| formula | space group | system | functional | remark | largest on-site spin moment [μB] |
|---|---|---|---|---|---|
| AlPrO3 | Pm-3m | - | DFT-r2SCAN | - | 1.842 |
| PuBr3 | P6_3/m | - | BEEF-vdW | - | 5.073 |
| CoC4N2H8O4 | C2/m | - | SOGGA | - | 2.597 |
| hexagonal GaNaCs2F6 | - | strontium-on-cesium substitution (Sr_Cs) (19-fold site), substituted fraction x = 1/8 | DFT-PBEsol | doubtful: two programs disagree under PBEsol | 0.228 |